Calculated properties

aluminum nitride (space group P63mc, hexagonal), antimony on an aluminum site at an I2-type (0001) stacking fault, q = 0 by PBEsol on r²SCAN geometries (remark: not checked against measurements; a lower structure may be missing) → segregation energy at the site closest to the fault plane (negative = bound) -0.403 eV
aluminum (space group Fm-3m, cubic), Si_Al at the (111) intrinsic stacking fault by r²SCAN (VASP) (remark: not checked against measurements) → segregation energy at the site closest to the fault plane (negative = bound) -0.043 eV
aluminum arsenide (space group F-43m, cubic), As substituting for Al at the (110) antiphase boundary, after in-plane rigid-body translation from the ideal configuration, in the 0 charge state by HSE06 on r²SCAN geometries (remark: not checked against measurements; the reference site may not be converged) → segregation energy at the site closest to the fault plane (negative = bound) -0.908 eV
zinc(II) oxide (space group P63mc, hexagonal), substitutional Cd solute on the Zn site at the (0001) growth fault (I1), q = 0 by HSE06 on r²SCAN geometries (remark: not checked against measurements) → segregation energy at the site closest to the fault plane (negative = bound) -0.025 eV
silicon carbide (space group P63mc, hexagonal), vanadium substituting for silicon at a double Shockley-type stacking fault on (0001), (6,2) in Zhdanov notation,, 4H stacking, Zhdanov indices ordered towards the Si face, total charge +1 e by r²SCAN (VASP) (remark: not checked against measurements; uncertain by about 0.01 eV from the potential step across the fault) → energy change on moving the guest from a bulk cubic site on its lower-energy side of the polar fault to the site nearest the fault plane (negative if bound) 0.082 eV, energy change on moving the guest from a bulk cubic site on its lower-energy side of the polar fault to the lowest-energy site near the fault (negative if bound) 0.037 eV
ruthenium metal (space group P63/mmc, hexagonal), substitutional V solute on the Ru site at a coherent (10-11) twin boundary by PBEsol on r²SCAN geometries (remark: not checked against measurements; the reference site may not be converged) → segregation energy at the smaller site in the fault plane (negative = bound) -0.159 eV
titanium (space group P63/mmc, hexagonal), sulfur on a titanium site at an I2-type (0001) stacking fault by RPBE on r²SCAN geometries (remark: not checked against measurements; the reference site may not be converged; a lower structure may be missing) → segregation energy at the site closest to the fault plane (negative = bound) -0.317 eV
molybdenum (space group Im-3m, cubic), substitutional Nb solute on the Mo site at a coherent (112) twin boundary by RPBE on r²SCAN geometries (remark: not checked against measurements) → segregation energy at the site closest to the fault plane (negative = bound) 0.034 eV
Cl in place of one Si atom 3.0 Å below the Co/Si-terminated CoSi(100) surface by rev-vdW-DF2 (remark: this method missed its lab check on pure metals; reference state: run without spin, though it may be magnetic) → segregation energy E_seg with respect to the same type of site at a depth of 4.4 Å (negative if this site is favoured) -0.35 eV
Si replacing one Ni atom at a depth of 0.7 Å in Ni-terminated δ-Ni2Si(100), cell edges b₀ < a₀ < c₀ by RPBE on rescaled rev-vdW-DF2 geometries (remark: the same calculation in rev-vdW-DF2 missed its lab check on pure metals; reference state: run without spin, though it may be magnetic; reference state: a host atom moved far off its site) → segregation energy E_seg with respect to the same type of site at a depth of 3.8 Å (negative if this site is favoured) -0.41 eV
ruthenium aluminide (space group Pm-3m, cubic), Cr substituting for Ru at the (112) antiphase boundary, 1/2[11-1] shift, after a sideways translation away from the ideal geometry by DFT-r2SCAN (remark: not checked against measurements) → segregation energy at the site closest to the fault plane (negative = bound) -0.490 eV
niobium metal (space group Im-3m, cubic), substitutional Pd solute on the Nb site at a coherent (112) twin boundary, after a lateral shift from the ideal structure by DFT-r2SCAN (remark: not checked against measurements) → segregation energy at the site closest to the fault plane (negative = bound) 0.001 eV
gallium(III) nitride (space group P63mc, hexagonal), Cd_Ga at the PSF on the (11-20) plane, 1/2[1-101] shift, net charge -1 in units of the elementary charge by HSE06 on r²SCAN geometries (remark: not checked against measurements) → segregation energy at the site closest to the fault plane (negative = bound) -0.284 eV
germanium (space group Fd-3m, cubic), oxygen interstitial at an intrinsic-type stacking fault with (111) fault plane, q = 0 by r²SCAN (VASP) (remark: not checked against measurements) → E_seg at the most favorable fault site, negative for attraction to the fault -0.103 eV
boron nitride (space group F-43m, cubic), substitutional Cd solute on the B site at a coherent (111) twin boundary, ortho-twin, in the -1 charge state by HSE06 on r²SCAN geometries (remark: not checked against measurements) → dopant segregation energy at the site closest to the fault plane, taken from the side of the polar fault with the lower dopant energy, negative values meaning segregation is favored -0.209 eV, minimum segregation energy over sites near the planar fault, for the side of the polar fault on which the defect has the lower energy, negative if bound to the fault -0.312 eV
indium(III) nitride (space group P63mc, hexagonal), Al_In at the inversion domain boundary with the IDB* structure on the (10-10) plane, q = 0 by HSE06 on r²SCAN geometries (remark: not checked against measurements) → segregation energy at the site closest to the fault plane (negative = bound) -0.061 eV, ΔE_seg (most favorable site near the fault, negative = segregation favored) -0.109 eV